Calculated properties

aqueous [VO(C3H3O4)(C3H4O4)(OH)]⁺, distorted octahedral, singlet, ligand bound by 4 carboxyl O, protonated at carboxyl O ×3; ligand, in any protonation state: malonate by B3LYP-D4/C-PCM with no outer waters -> maximum harmonic frequency ω_max 3704 1/cm
HfB2 (P6/mmm), interstitial Re by PBEsol on r²SCAN geometries (remark: not checked against measurements; may not be converged with the cell's size; it pushes an atom of B off its site) -> dissolution energy of Re, referenced to bulk Re 12.18 eV
Na-doped, O-deficient tetragonal Hf0.5Zr0.5O2 (P42/nmc) with Na on 6.25% of cation sites and compensating vacancies on 4.69% of O sites, 0 GPa, Hf15Zr15Na2O61 quasirandom supercell, single configuration by r²SCAN+rVV10 (remark: the tetragonal cell is distorted, and is tetragonal only on average) -> mean atomic charge of Na from Bader analysis 0.89 e, mean atomic charge of Hf from Bader analysis 2.73 e, mean atomic charge of Zr from Bader analysis 2.69 e, mean atomic charge of O from Bader analysis -1.36 e
amorphous In-Zn-O with In:Zn = 2:1, O atom (bonded to 2 In and 1 Zn; to 3 In and 1 Zn without the defect; 1.91 Å from the defect) at interstitial H (charge -1; as a hydroxyl; nearest metals Zn at 2.4 Å, In at 2.5 Å, Zn at 2.6 Å, In at 2.8 Å and In at 3.1 Å) by DFT (r2SCAN) (remark: not checked against measurements; a learned potential made the glass; metals trap two of the electrons, and in HSE06 such forms are almost never as stable as charge +1; includes a lasting rearrangement of the glass; without the cell's charged background, about 0.2 eV higher per unit of positive charge; with the core hole its sign may differ) -> O 1s binding energy shift without final-state effects, relative to the O average in the defect-free film -0.41 eV, O 1s BE shift (initial state only, same atom, defective minus pristine) -0.56 eV
hexagonal lanthanum(III) oxide (P-3m1, #164), oxygen-site carbon (C_O), spin state with total moment 2 μB for defect charge +2 and 1 μB for defect charge +1 by hybrid DFT (HSE06) (remark: one charge is never the lowest (negative U); the host also self-traps holes; such energies were too low in their lab check) -> vertical PL energy, valence band hole captured by the defect at q = +1 1.97 eV, vertical photoionization energy for hole emission from charge state +2 4.04 eV
gas-phase reaction Ru(acac)2(CO) + cyclo[NHSiH2NHSiH2] → RuH(cyclo[NSiH2NHSiH2])(acac)2(CO), second reactant: a molecular model of a silazane ring of two Si; surface modeled: silicon nitride; acac: acetylacetonate by PW6B95-D3(BJ)//ωB97X-D3(BJ) (remark: not checked against measurements; a structure keeps a stray imaginary mode) -> Δ‡H at 298 K (singlet PES, referenced to separated reactants) 188.5 kJ/mol
InGaZnO4 with an amorphous structure, O atom (bonded to 2 Ga and 1 Zn; 2.87 Å from the defect) at interstitial H (charge -1; as H on metal; nearest metals In at 1.8 Å, In at 2.2 Å, Zn at 2.4 Å, Ga at 3.1 Å and Ga at 3.3 Å) by HSE06 on r²SCAN geometries (remark: such values missed their lab check; a learned potential made the glass; usually not the lowest form at this charge; includes a lasting rearrangement of the glass) -> electric quadrupole coupling constant C_Q of the O-17 nucleus 6.09 MHz
interstitial H near the interface of pseudomorphic In0.5Ga0.5P on GaAs(001), 4.2 Å into the GaAs from interface 1, bonded to 1 As + 1 Ga at charge +1, bonded to 1 Ga at charge -1 by hybrid DFT (HSE06) (remark: one site in one model; its depth differs with its charge) -> net spin moment of the cell at charge -1 0.00 Bohr magnetons, shortest bond distance from the H atom, to a neighbouring Ga, charge state -1 1.656 angstrom, net atomic charge on the H atom from IAO population analysis, charge state -1 -0.19 e